Calculated properties

Formula  Space group  Case  Method  Remark  Theoretical band-gap energy [eV]
hexagonal AgAlSc  P-62c, No. 190  -  HSE06  -  0.00
orthorhombic Co5Fe2Ge  Pbam, No. 55  -  r2SCAN  doubtful: it relaxed to a cell whose proportions differ from the given one's by over 8%  0.00
orthorhombic Pd2S3  Pmmn, No. 59  isolated sheet, number of layers: 1  HISS  -  1.95
orthorhombic CoMoP(100) surface  Pnma, No. 62  11.5-Å-thick slab  r2SCAN  -  0.00
monoclinic Fe2Pd4S3Se  Cm, No. 8  -  r2SCAN  -  0.00
monoclinic MoSe4Ta  Pm, No. 6  -  rVV10  -  0.00
rhombohedral AgF6K(11-20) surface  R-3m, No. 166  7.7-Å-thick slab  HSE06  -  3.77
orthorhombic Al8Co3Cu2  Cmmm, No. 65  -  PBEsol  -  0.00
tetragonal AsNpTe  P4/nmm, No. 129  -  optB86b-vdW+SOC  -  0.00
orthorhombic GeNi3(001) surface  Pmmn, No. 59  8.6-Å-thick slab  HSE06  -  0.00
Ge4ScTi  -  (010) thin film, ca. 9 Å thick, in the ordered crystal's own setting, outermost Sc sites occupied by La  HSE06  -  0.00
MgNiIn  Pnma  (100) surface, 8.5 Å film  HSE12s+SOC  -  0.00